O vacancy with added NH near the interface of amorphous HfO2 on amorphous In2O3, within non-crystalline HfO2, 2.0 Å from interface no. 1 / HISS (remark: one site in one model; the passivant doesn't stay bonded at the defect; the defect moves or rebonds away from this site; a nearby site is lower; a lower state of another sort isn't counted; includes a wider rearrangement of the stack; the same calculation in HSE06 missed its lab check) / transition level above valence band of amorphous In2O3 (+6/+4): 1.69 eV